DFT results

When S_O in bixbyite diindium trioxide (Ia-3, no. 206) (charge +1, spin 1/2, about C1 symmetry, nucleus: In with 6 O at 2.12 to 2.25 Å, 3.57 Å from the atom with the most spin) is calculated with DD-PBE0 on HSE06 geometries (remark: this charge is never the stable one; the isotropic part lacks core polarization), the indium-115 isotropic HFC constant is -51.0 MHz and the ¹¹⁵In dipolar hyperfine coupling T (A∥ = A_iso + 2T) is -1.34 MHz.